Simulation summary

- CaVSb2 (space group R3m, no. 160): r2SCAN+SOC net magnetization 0.45 μ_B/atom
- tetragonal diiron boride: LDA net magnetization 1.07 μ_B/atom; vs measured: saturation moment per atom = 1.28 μB (Al2Cu type, bulk magnetic measurements)